Simulation summary

Calculations on LaCoFeO6 (P312) with r2SCAN yield a density ρ of 5.43 g cm⁻³ and an energy of cohesion of 5.32 eV per atom.
With r2SCAN, we obtain for CuCo3SnSe5 (P-4m2) a density ρ of 5.44 g cm⁻³, a decomposition energy ΔEd (compound minus competing phases) of 96 meV/atom, an energy of cohesion of 3.65 eV per atom and a D(EF) of 0.37 per eV per atom.